Formula	Symmetry	Functional	Width of hyperbolic range [eV]	Mean interband ε2 from 800 to 2500 nm
TiPtZn	P63/mmc	r2SCAN	0.00	53